DFT results

At the HSE06 level, Se substituting for S (1-fold site) in PbN2S2 [P212121] (1 in 16) shows a calculated widest gap near the Fermi level of 1.735 eV and a calculated gap between filled and empty levels of 1.735 eV.